With r²SCAN, we obtain for Lu2TiAl3 in R-3m a net spin moment of 0.00 μB per atom.

Calculations on HfHgS2 in R-3m with r²SCAN+rVV10 yield a net spin moment of 0.00 μB per atom.

With r²SCAN, we obtain for CuRhEuP2 in P4/nmm a net spin moment of 0.00 μB per atom.

Calculations on beta-ZrNCl with HSE06 yield a net spin moment of 0.00 μB per atom.

With r²SCAN, we obtain for IrK2O2 in I4/mmm a net spin moment of 0.60 μB per atom.

With r²SCAN, we obtain for Pt2LuSi2 in I4/mmm a net spin moment of 0.00 μB per atom.

With vdW-DF-cx, we obtain for LiPb2NbO5 in Pmm2 a net spin moment of 0.00 μB per atom.

Calculations on MnLi2F4 in P2_1/c with r²SCAN+U yield a net spin moment of 0.00 μB per atom.

With r²SCAN, we obtain for RhAcO3 in Pnma a net spin moment of 0.00 μB per atom.

Calculations on ThGeTe in P4/nmm with r²SCAN+rVV10 yield a net spin moment of 0.00 μB per atom.

With r²SCAN, we obtain for SnCsPO4 in P-1 a net spin moment of 0.00 μB per atom.

Calculations on SbOF in Pca2_1 with HSE06+D3 yield a net spin moment of 0.00 μB per atom.

Calculations on PbTl2TeBr2 in I4/mmm with r²SCAN yield a net spin moment of 0.00 μB per atom.

With HSEsol, we obtain for Tl2Cu2SnS4 in C222 a net spin moment of 0.00 μB per atom.

Calculations on Be4TeO7 in F-43m with PBE yield a net spin moment of 0.00 μB per atom.

Calculations on RbReO4 in I41/amd with r²SCAN yield a net spin moment of 0.00 μB per atom.

With r²SCAN, we obtain for V4LiO5 in C2/m a net spin moment of 0.00 μB per atom.

Calculations on TlVS2O8 in C2/m with r²SCAN (remark: the magnetic order is undecided) yield a net spin moment of 0.17 μB per atom.

Calculations on Mn3AgC in Pm-3m with r²SCAN yield a net spin moment of 0.00 μB per atom.

With r²SCAN+rVV10, we obtain for MnNa2Cl6 in R-3 a net spin moment of 0.33 μB per atom.

With PBEsol, we obtain for Pd4NaP2 in Cmmm a net spin moment of 0.00 μB per atom.

With r²SCAN, we obtain for OsNi2Ta2 in I4/mmm a net spin moment of 0.00 μB per atom.

Calculations on Zr3N3SF in Cmcm with r²SCAN yield a net spin moment of 0.00 μB per atom.

Calculations on La6CNI3 in C2 with r²SCAN+rVV10 yield a net spin moment of 0.00 μB per atom.